Task: estimate the HSE06 + Boltzmann transport with a constant mean free path result for B2 Ir5 Mg2 Zn1 (space group P4/mbm) (r2SCAN structure) (remark: not checked against measurements).
Answer: orbital magnetoresistance with the field perpendicular to the current (three-axis average, field × mean free path = 100 T nm) 5.2 %, orbital magnetoresistance with the field perpendicular to the current (three-axis average, field × mean free path = 1000 T nm) 120 %, orbital magnetoresistance with field parallel to current (average of three axes, B times mean free path = 100 T nm) 4.2 % and orbital magnetoresistance with field parallel to current (average of three axes, B times mean free path = 1000 T nm) 74 %

Task: estimate the r²SCAN+SOC + Boltzmann transport with a constant mean free path result for Bi1 Pd1 (space group P21/c) (r2SCAN structure, axes a < c < b) (remark: not checked against measurements).
Answer: orbital magnetoresistance with the field perpendicular to the current (three-axis average, field × mean free path = 100 T nm) 2.3 %, orbital magnetoresistance with the field perpendicular to the current (three-axis average, field × mean free path = 1000 T nm) 56 %, orbital magnetoresistance with field parallel to current (average of three axes, B times mean free path = 100 T nm) 0.88 % and orbital magnetoresistance with field parallel to current (average of three axes, B times mean free path = 1000 T nm) 17 %

Q: What does LAK + Boltzmann transport with a constant mean free path give for TiNiSi-type LaPdSn (r2SCAN structure, axes b < a < c) (remark: not checked against measurements)?
A: The orbital magnetoresistance with the field perpendicular to the current (three-axis average, field × mean free path = 100 T nm) is 3.0 %, the orbital magnetoresistance with the field perpendicular to the current (three-axis average, field × mean free path = 1000 T nm) is 60 %, the orbital magnetoresistance with field parallel to current (average of three axes, B times mean free path = 100 T nm) is 1.4 % and the orbital magnetoresistance with field parallel to current (average of three axes, B times mean free path = 1000 T nm) is 24 %.

Task: estimate the HSE06 + Boltzmann transport with a constant mean free path result for Cu1 Ga1 Zr1 (space group P63/mmc) (r2SCAN structure) (remark: not checked against measurements; the lattice has imaginary phonons at 295 K in one or more functionals).
Answer: orbital magnetoresistance with the field perpendicular to the current (three-axis average, field × mean free path = 100 T nm) 1.4 %, orbital magnetoresistance with the field perpendicular to the current (three-axis average, field × mean free path = 1000 T nm) 39 %, orbital magnetoresistance with field parallel to current (average of three axes, B times mean free path = 100 T nm) 0.73 % and orbital magnetoresistance with field parallel to current (average of three axes, B times mean free path = 1000 T nm) 17 %